DFT results

| formula | space group | method | inverse screening length [Å⁻¹] |
|---|---|---|---|
| Ca3N2 | R-3c | a fit to the RPA's screening (on r²SCAN's bands) | 1.27 |